Calculated properties

When In3Ag5O4 (Cm) is calculated with PBEsol0, the computed energy gap is 0.24 eV.
When AlGa3N4 (Pm) is calculated with GW (G₀W₀@PBE), the computed energy gap is 3.35 eV. Experimentally, Al0.25Ga0.75N (alloy, amorphous) has an optical gap of 4.1 eV (film, from transmission cutoff near 300 nm, UV-visible transmission).